Simulation summary

Compound  Case  Functional  Remark  Result
clean Mo(110)  reaction benzotriazole → C6H4N3* + H* (by C-H scission), 10 Pa gas pressure, 1.12 nm² cell  transition-state theory on optB88-vdW//r2SCAN+rVV10  r2SCAN+rVV10 missed its lab check on sticking probabilities; assumes that the H is carried off; with estimated vibrations  log10 of the net rate per site in s⁻¹ at 150 °C, for this reaction in the absence of competing ones 4.3; log10 of the net rate per site in s⁻¹ at 250 °C, for this reaction in the absence of competing ones 4.3; log10 of the net rate per site in s⁻¹ at 350 °C, for this reaction in the absence of competing ones 4.3; log10 of the net rate per site in s⁻¹ at 450 °C, for this reaction in the absence of competing ones 4.3
pristine (001) facet of anatase TiO2  etch step *TiF + HF(g) → *TiF-F + H (on 1 OH) (HF splitting its H-F bond; once the site has reacted with 1 HF), 1.28 nm² slab cell  r2SCAN+rVV10  -  Ti-F separation at the saddle point (bond formed in the reaction) 2.59 Å; interatomic F-H distance in the activated complex (bond cleaved by the reaction) 0.94 Å; lower bound on the imaginary frequency of the transition state 75 cm^-1
near-interface indium dangling bond (backed by two arsenic atoms and one oxygen atom) in a stack of HfO2 on indium-terminated InAs(001)  0.3 Å into the InAs from interface 1, the upper cation-terminated (001) face of InAs against HfO2, total charge 0, reaction: In• + HF → In-F + H  HSE06  one path at one site in one model; the start was held apart, and is no minimum; the released atom ends up bonded, not free; the path dips below its start; not checked against measurements  initial-state energy on the reaction path, measured from the bare neutral dangling bond and isolated HF 0.09 eV
SiMe3F adsorbed on bare α-Al2O3(0001)  coverage 0.73 per nm², reacted: split into SiC2H6F (on Al and O) and CH3 (on Al), 1 Si-C bond opened  rev-vdW-DF2//r2SCAN+rVV10  not checked against measurements; other products may be lower  reactive adsorption energy from the gas (negative if exothermic) -1.43 eV
gas-phase ion-pair formation e⁻ + ZrCl2(OtBu) → ZrCl2⁻ + OtBu⁺ (rearranged) + e⁻  -  B2GP-PLYP-D3(BJ)//ωB97X-D3(BJ)  not checked against measurements  thermochemical threshold at 0 K 9.90 eV
amorphous MoO3 with 4.1 OH per nm² (a model of molybdenum's native oxide)  MoCl5 adsorbed on a full inhibitor layer of aniline (bound by aniline + OH* → C6H6N* + H2O; 2.7 per nm²), 1.46 nm² cell  transition-state theory on optB88-vdW//r2SCAN+rVV10  not checked against measurements; one patch of a glass that a learned potential made; with estimated vibrations  activation energy of non-dissociative desorption at 400 °C (Arrhenius) 1.19 eV; log10 k_des (k_des in s⁻¹) for desorption of the intact molecule at 250 °C 5.9; log10 k_des (k_des in s⁻¹) for desorption of the intact molecule at 400 °C 8.5; log10 k_des (k_des in s⁻¹) for desorption of the intact molecule at 550 °C 10.1
Zr(NMe2)4 adsorbed on a free monolayer of MoS2, with one top S in 16 missing  molecularly adsorbed at 0.72 per nm²  r2SCAN+rVV10  not checked against measurements; the gap nearly closes, so it's sensitive to the cell and method; a bond of the surface opens  adsorption energy (negative if bound) -0.91 eV
cyclo[CH2CH2CH2CHCHCH]/tetragonal WSi2(112) (Si-terminated)  -  rev-vdW-DF2  -  net Bader charge of the adsorbate -0.57 e; Δφ on adsorption at 1.24 nm² per adsorbate -0.31 eV; wavenumber of the stiffest harmonic adsorbate mode 3064 cm^-1
initial adduct of MoCl5 with Si(OH)(NH2)3 in their gas-phase reaction to form Mo(OSi(NH2)3)Cl4 and HCl  doublet; second reactant: a molecular model of a silanol on nitride; surface modeled: silicon nitride  ωB97X-D3(BJ)  -  ΔS with respect to the free reactants at 298 K and 1 bar -171.3 J/(mol K); Hirshfeld partial charge summed over the first reactant's atoms -0.16 e; total spin population on the atoms of the first reactant 1.00
amorphous Si3N4 film surface with NH2 and NH site densities of 4.3 and 4.3 nm⁻², respectively  reaction [C6H5S]* + MoCl5 → Cl* + [C6H5S]MoCl4 at a full inhibitor layer of benzenethiol (bound by PhSH + NH2* → C6H5S* + NH3; 3.4 per nm²), in-plane cell area 1.16 nm²  rev-vdW-DF2//r2SCAN+rVV10  not checked against measurements; from a constrained structure, not a true saddle; its edge-sharing tetrahedra may be unusually reactive; one patch of a glass that a learned potential made; the slab has a lower form  apparent barrier (transition state vs. separated reactants) 0.78 eV; ETS − EIS, with the adsorbed state as initial state (IS) 1.32 eV
shorted thin-film capacitor of wurtzite-structured Al0.67Sc0.33N(0001) with Al-terminated RhAl(001) as top and bottom electrodes  8-cation-plane alloy film, zigzag-chain minority-cation order, CsCl-type RhAl strained to match, abrupt contacts, single-domain state  r2SCAN+rVV10  not checked against measurements  bulk value of the average out-of-plane cation–anion polar shift 0.50 Å
amorphous In-Ga-Zn oxide (In:Ga:Zn = 2:1:1)  O atom (of a hydroxyl; neighbours Zn at 2.04 Å (which has 4 O), In at 2.14 Å (6 O), Ga at 2.18 Å (5 O); H at 1.022 Å; 1.02 Å from the defect) at interstitial H (charge +1; as a hydroxyl; nearest metals Zn at 2.4 Å, Ga at 2.5 Å, In at 2.6 Å, In at 2.7 Å and In at 2.7 Å)  r2SCAN  not checked against measurements; a learned potential made the glass; without the cell's charged background, about 0.2 eV higher per unit of positive charge; with the core hole its sign may differ  initial-state O 1s core-level binding energy shift relative to the O average in the defect-free film 0.82 eV; initial-state O 1s core-level shift (CLS) from the same atom's binding energy in the pristine structure 1.21 eV